Calculations on La2Al3Ge (space group P-6m2) with HSE yield a calculated bandgap of 0.00 eV.